| Compound | System | Theory | Remark | net number of Ir atoms deposited per unit area per cycle at 100 °C [atoms/nm²] | net number of Ir atoms deposited per unit area per cycle at 200 °C [atoms/nm²] | net number of Ir atoms deposited per unit area per cycle at 300 °C [atoms/nm²] | net number of Ir atoms deposited per unit area per cycle at 400 °C [atoms/nm²] |
|---|---|---|---|---|---|---|---|
| thermal ALD of Ir on Ir(211) using Ir(EtCp)(CHD) and NH3 | doses: 10 Pa for 2 s then 100 Pa for 10 s, with 5 s purges, chd: 1,3-cyclohexadiene | a mean-field microkinetic model on r²SCAN+rVV10//rev-vdW-DF2 (worse than guessing on published processes) | this model missed its lab check; every site acts as a step edge in the model; the precursor already loosens a ligand as it lands; the model has no sink for the precursor's carbon, so any that stays limits growth; no growth of Ir, with solid C favoured; that may be false, as this functional puts deposition too far uphill | 0.00 | 0.00 | 0.014 | 0.11 |